First-principles data

melt-quenched amorphous InGaZnO4 (quench rate 270 K/ps), Zn atom (bonded to 3 O; to 4 O without the defect; 2.14 Å from the defect) at an O vacancy (charge 0; the missing O was bonded to 1 In and 3 Zn; nearest metals In at 1.4 Å, Zn at 1.7 Å, Zn at 2.1 Å, Zn at 2.4 Å and Ga at 3.7 Å) by r²SCAN (remark: such values missed their lab check; a learned potential made the glass) => ⁶⁷Zn NMR quadrupolar coupling parameter C_Q 41.0 MHz, η_Q 0.25